First-principles data

Within r2SCAN+U+rVV10, C₁₂H₂₀CoN₂O₁₂ in P1̄, triclinic is found to have a modulus of the cobalt nuclear quadrupole coupling e²Qq/h of 103 MHz and a highest ν_NQR(Co) of 21.4 MHz.

Within DFT-r2SCAN, BaMnGa₂Ge in P4/mmm, tetragonal (remark: metallic, and in good metals electrons carry most of the heat) is found to have a ratio of bulk modulus to shear modulus of 1.38, a longitudinal speed of sound of 4.15 km s⁻¹, a shear wave velocity of 2.52 km s⁻¹, a vm of 2.79 km s⁻¹, a Debye temperature TD of 296 K and a lower limit of lattice thermal conductivity of 0.65 W m-1 K-1.

Within r2SCAN+U+rVV10, K₆FeBr₈ in I4/mmm, tetragonal is found to have a ΔE_hull of 30 meV atom⁻¹ and a density of 2.88 g/cm3.

Within DFT-r2SCAN, ordered Au₂Ga₀.₅Al₀.₅ in P4/mmm, tetragonal is found to have an imaginary dielectric function ε2 (interband only) at 0.5 eV of 80, an imaginary dielectric function ε2 (interband only) at 0.75 eV of 43, an imaginary dielectric function ε2 (interband only) at 1 eV of 41, an imaginary dielectric function ε2 (interband only) at 1.25 eV of 33, an imaginary dielectric function ε2 (interband only) at 1.5 eV of 20 and an imaginary dielectric function ε2 (interband only) at 2 eV of 17.